First-principles data

## a-Ga-Zn-O (cation ratio Ga:Zn = 5:1), O atom (bonded to 2 Ga and 1 Zn; 3.07 Å from the defect) at interstitial H (charge -1; as a hydroxyl; nearest metals Zn at 2.5 Å, Ga at 2.5 Å, Ga at 2.6 Å, Ga at 2.6 Å and Ga at 2.8 Å)
r2SCAN results
remark: such values missed their lab check; a learned potential made the glass; metals trap two of the electrons
C_Q(¹⁷O): 4.99 MHz
quadrupolar asymmetry parameter η_Q: 0.56

## a-Ga-Zn-O (cation ratio Ga:Zn = 1:2), O atom (of a hydroxyl; neighbours Ga at 1.89 Å (which has 4 O), Zn at 2.03 Å (4 O); H at 0.969 Å; 0.97 Å from the defect) at interstitial H (charge -1; as a hydroxyl; nearest metals Ga at 2.5 Å, Zn at 2.6 Å, Ga at 2.7 Å, Zn at 2.7 Å and Zn at 2.7 Å)
LAK on r2SCAN geometries results
remark: such values missed their lab check; a learned potential made the glass; metals trap two of the electrons, and in HSE06 such forms are almost never as stable as charge +1; the sign means little, as η is near 1
C_Q(¹⁷O): -6.76 MHz
quadrupolar asymmetry parameter η_Q: 0.83

## amorphous In-Ga-Zn oxide (In:Ga:Zn = 3:2:1), O atom (bonded to 3 In and 1 Zn; 3.78 Å from the defect) at interstitial H (charge +1; as a hydroxyl; nearest metals In at 2.5 Å, Zn at 2.5 Å, Zn at 2.8 Å, In at 2.9 Å and In at 3.0 Å)
LAK on r2SCAN geometries results
remark: such values missed their lab check; a learned potential made the glass
C_Q(¹⁷O): 2.64 MHz

## a-In-Ga-O (cation ratio In:Ga = 2:1), O atom (bonded to 4 In; 3.01 Å from the defect) at interstitial H (charge -1; as a hydroxyl; nearest metals Ga at 2.4 Å, In at 2.5 Å, In at 2.7 Å, In at 2.7 Å and In at 2.8 Å)
LAK on r2SCAN geometries results
remark: such values missed their lab check; a learned potential made the glass; metals trap two of the electrons, and in HSE06 such forms are almost never as stable as charge +1
C_Q(¹⁷O): -1.84 MHz